Calculations on the (010) surface of Ta4MoFe (Cmmm) with DFT (r2SCAN) yield an E_surf of 3.05 J m-2. With DFT (r2SCAN), we obtain for a (001)-oriented monoclinic CaYBiSe4 surface (P2/m) an E_surf of 0.49 J m-2.